Simulation summary

Q: What does r2SCAN on HSE06 geometries give for oxygen-site fluorine paired with hafnium-site magnesium in polar orthorhombic hafnium oxide [Pca2$_1$, orthorhombic] (charge 0, spin 1/2, on the O site with 3 Hf at a mean 2.10 Å, about C1 symmetry, nucleus: O with 3 Hf at 2.02 to 2.21 Å, 2.6 Å from the atom with the most spin) (remark: this charge is never the stable one; the electron may be partly the host's own)?
A: The quadrupole coupling eQVzz/h of ¹⁷O is 1.79 MHz and the net spin on the atom (in its Voronoi cell) is 0.083 electrons.

Task: estimate the r2SCAN on HSE06 geometries result for rhodium in an interstitial position in α-alumina (charge +2, spin 1/2, about Ci symmetry, nucleus: O with 4 Al at 1.90 to 2.10 Å and 1 Rh at 2.01 Å, 2.01 Å from the atom with the most spin, mean of 4 alike).
Answer: quadrupole coupling eQVzz/h of ¹⁷O -3.37 MHz and net spin on the atom (in its Voronoi cell) 0.009 electrons